Simulation summary

Formula & Space group & Method & E_f [eV per atom] \\
\hline
Ca2 F8 Si1 & C2/m, no. 12 & GGA-PBEsol & -3.62 \\